Simulation summary

Compound  Symmetry  Case  Method  Superconducting transition temperature from isotropic Eliashberg theory [K]
Sc3SeS2  P-3m1  spin-orbit: if heavy  isotropic Eliashberg theory in r2SCAN  7.0
cubic Ti3ON3  I-43m, no. 217  -  isotropic Eliashberg theory in r2SCAN  4.1
rhombohedral indium sulfide (In11S16)  R-3m, no. 166  -  isotropic Eliashberg theory in r2SCAN  0.0
rhombohedral Ti2Pt15Sn3 intermetallic  R-3m, no. 166  -  isotropic Eliashberg theory in PBEsol  0.0